| crystal | space group | case | method | remark | result |
|---|---|---|---|---|---|
| clean InP(110) | - | surface In atom (bonded to 3 P, and to F of the adsorbate; 0.3 Å below the adsorbate-free surface's top heavy atom) beside reacted XeF2 (split into Xe (with no bond to the surface), F (on P) and F (on In)), θ = 0.68 nm⁻² | HSE06 ΔSCF on r2SCAN+rVV10 geometries | its lab check passed, but had no case like this; other products may be lower | ΔE_B(In 3d5/2) relative to the substrate line -0.17 eV |
| cubic scandium trialuminide (Al3Sc) | Pm-3m, cubic | indium on the scandium site | r2SCAN | not checked against measurements | formation energy above that of the most favorable In site, at the Al-rich extreme where the formation energy of a native defect falls to zero 0.68 eV; formation energy above that of the most favorable In site, at the Sc-rich extreme where the formation energy of a native defect falls to zero 4.14 eV; formation energy above that of the most favorable In site, for chemical potentials at the middle of their allowed range 2.41 eV |